DFT results

Calculations on Hf3Zr3Nb2N8 (C2/m, no. 12) with r²SCAN+SOC yield a D(E) averaged from about 0.4 eV below to about 0.4 eV above EF of 0.314 states/eV per atom. Calculations on anti-CdI2-type Ti2O (P-3m1) with GFN1-xTB (tight binding) yield a D(E) averaged from about 0.4 eV below to about 0.4 eV above EF of 2.733 states/eV per atom. Calculations on HfRuGe (Cc) with HSE06 hybrid DFT yield a D(E) averaged from about 0.4 eV below to about 0.4 eV above EF of 0.251 states/eV per atom. With r2SCAN meta-GGA, we obtain for Au substituting for Ta in C40 tantalum disilicide (16.7% Au-doped) a D(E) averaged from about 0.4 eV below to about 0.4 eV above EF of 0.280 states/eV per atom.